Simulation summary

Crystal & Method & Shortest interfacial contact distance [Å] & Interfacial dipole [eV] \\
\hline
magnesium(10-11) on yttrium orthosilicate (10-1) & r2SCAN+rVV10 & 2.01 & 0.96 \\
Pm-3m TbMg(100) on R-3m AgInO2(01-12) & r2SCAN+rVV10 & 2.01 & -1.45 \\
neodymium monosulfide (100) on germanium selenide (001) & r2SCAN+rVV10 & 2.90 & -1.82 \\
Pt5Se4(001) on strontium stannate (001) & r2SCAN+rVV10 & 2.14 & 0.78 \\